At the DFT-r2SCAN level, CaLa2Ga3 (P4/mmm) shows a principal component of the electric field gradient at the calcium site of 0.18 ×10²¹ V/m², a Ca-site field-gradient asymmetry parameter of 0.00, a magnitude of C_Q(Ca) of 0.177 MHz, a highest-frequency Ca NQR line of 0.038 MHz, a principal component of the electric field gradient at the lanthanum site of -3.18 ×10²¹ V/m² and a La-site field-gradient asymmetry parameter of 0.00. According to r²SCAN+rVV10, YSc3Te2 (C2/m) has a principal component of the electric field gradient at the yttrium site of 4.32 ×10²¹ V/m² and an Y-site field-gradient asymmetry parameter of 0.91. At the r²SCAN+rVV10 level, PtBi2Te (R-3m) shows a computed energy band gap of 0.00 eV. At the DFT-r2SCAN level, LaAu2InSn (P4/nmm) shows a real part of the dielectric constant at a wavelength of 633 nm of 0.10 and an imaginary part of the dielectric constant at a wavelength of 633 nm of 20. According to r²SCAN+rVV10, scandium thiophosphate (P-1) has a computed energy band gap of 1.99 eV. According to DFT-r2SCAN, Ni8In2P (P4/mmm) has a logarithmic volume derivative of the magnetic moment of 5.69 and a bulk modulus −V(∂P/∂V) of 182 GPa. At the DFT-r2SCAN level, Ni7GaP2 (I4/mmm) shows a color coordinate L* of 81, a CIELAB a* of 1, a CIELAB b* of 4 and a chroma in the CIE L*a*b* colour space of 4. At the DFT-HSE06 level, Mg2HgZn2Se5 (I-4m2) shows a computed energy band gap of 1.92 eV. At the r²SCAN+U level, CrSn2V3(PO4)6 (P1) shows an incompressibility of 55 GPa. According to DFT-r2SCAN, Ti3Au2In3 (P-62m) has an average Ti Bader charge of 1.29 e, an average Au Bader charge of -1.50 e and an average In Bader charge of -0.29 e. According to r²SCAN+rVV10, Ra4Fe2S4I5 (I4/m) has an average Ra Bader charge of 1.55 e, an average Fe Bader charge of 1.00 e, an average S Bader charge of -1.09 e and an average I Bader charge of -0.77 e. According to DFT-r2SCAN, Zr6CoIn2 (P-62m) has a density of electronic states at ε_F of 0.84 per eV per atom.